Simulation summary

(211)-oriented anti-Th3P4-type La4Bi3 surface | r²SCAN+rVV10 | surface energy γ: 0.9 J m⁻²
(100)-oriented bcc cobalt surface | DFT-r2SCAN | surface energy γ: 2.7 J m⁻² [experiment: Co (Fm-3m): mean surface energy = 2.282 J/m² (high temperature, near melting point)]
NiIrO4 [P2/c], (110) surface | DFT-r2SCAN | surface energy γ: 1.1 J m⁻²
(213)-oriented intermetallic ZnSnBi2 surface [#122] | r²SCAN+rVV10 | surface energy γ: 0.6 J m⁻²
(10-17)-oriented NiGeO3 surface [#148] | r²SCAN+U | surface energy γ: 1.3 J m⁻²
(114)-oriented intermetallic NiZnAl4 surface [#141], no spin | DFT-r2SCAN | surface energy γ: 1.4 J m⁻²
Rb4BaI6 (rubidium barium iodide) [#167], (10-10) slab | r²SCAN+rVV10 | surface energy γ: 0.2 J m⁻²
(100)-oriented Ba7VO2(O2)7 surface [#8] | DFT-r2SCAN (remark: may be polar) | surface energy γ: 0.3 J m⁻²